Within PBEsol, a platinum substitutional on copper in chalcopyrite CuBSe$_2$ in I$\bar{4}$2d (1 out of 10) (remark: doubtful: it includes the strain energy of another functional's geometry) is found to have a substitution energy E$_{sub}$ of 1.48 eV.
Within r2SCAN, an arsenic substitutional on germanium in PtNi$_3$GeSi$_3$ in R3 (1 out of 4) is found to have a substitution energy E$_{sub}$ of 0.47 eV.
Within HSE06, a bismuth substitutional on calcium in CaAg$_2$Se$_2$ in P$\bar{3}$m1 (1 out of 6) (remark: doubtful: it includes the strain energy of another functional's geometry) is found to have a substitution energy E$_{sub}$ of 5.05 eV.
Within r2SCAN, an indium substitutional on cadmium in Fr$_2$CdTe$_2$ in Ibam (1 out of 6) is found to have a substitution energy E$_{sub}$ of 0.85 eV.
A titanium substitutional on calcium (next to 6 As and 6 Cu) in Ca$_3$Cu$_2$Ni$_2$As$_4$ in P$\bar{3}$m1 (1 out of 9) was studied in HSE06, where its substitution energy E$_{sub}$ equals 1.65 eV.
A lithium substitutional on zinc (site 1 of 3) in Cd$_3$Zn$_3$S$_5$Se in P1 (1 out of 6) was studied in LDA (remark: doubtful: it includes the strain energy of another functional's geometry), where its substitution energy E$_{sub}$ equals -0.09 eV.
Within rMS-RPBEl, Sb substituting for Ge (site 1 of 4) in Ni6PtGe4 in P3m1 (1 in 12) (remark: doubtful: it includes the strain energy of another functional's geometry) is found to have a substitution energy E$_{sub}$ of 0.04 eV.
A tellurium substitutional on arsenic in In$_3$AlN$_3$As in Pm (1 out of 4) was studied in LDA (remark: doubtful: it includes the strain energy of another functional's geometry), where its substitution energy E$_{sub}$ equals 0.55 eV.
Within rMS-RPBEl, a titanium substitutional on zirconium (site 2 of 3) in Zr$_3$Al$_2$ in P4$_2$/mnm (1 out of 24) (remark: doubtful: it includes the strain energy of another functional's geometry) is found to have a substitution energy E$_{sub}$ of 0.43 eV.
A lanthanum substitutional on yttrium in YB$_4$ in P4/mbm (1 out of 8) was studied in PET-OMAD-S (machine-learned potential), where its substitution energy E$_{sub}$ equals 1.05 eV.
A tin substitutional on bismuth in Zr$_6$FeBi$_2$ in P31m (1 out of 6) was studied in PBEsol, where its substitution energy E$_{sub}$ equals -0.29 eV.
A tantalum substitutional on molybdenum in W$_3$MoSe$_4$Te$_4$ in P$\bar{6}$m2 (1 out of 4) was studied in optB88-vdW (remark: doubtful: it includes the strain energy of another functional's geometry), where its substitution energy E$_{sub}$ equals -0.70 eV.